Computed values

Task: estimate the DFT-r2SCAN result for Pb2NbN3 [C2/c].
Answer: mean first-shell distance at the Pb site 2.658 Å

Q: What does r2SCAN+rVV10 give for Pb2SbTe2Se [Pm]?
A: The mean first-shell distance at the Pb site is 3.159 Å.

Task: estimate the DFT-PBEsol result for SrMg5Pb2O [Cm].
Answer: mean first-shell distance at the Pb site 3.345 Å

Q: What does DFT-r2SCAN give for Pb4SSe2Te [R3m] (remark: doubtful: the result may have an error that comes from the set-up or the analysis)?
A: The mean first-shell distance at the Pb site is 3.094 Å.

Q: What does DFT-r2SCAN give for La3Ru2Pb3 [C2/m]?
A: The mean first-shell distance at the Pb site is 3.347 Å.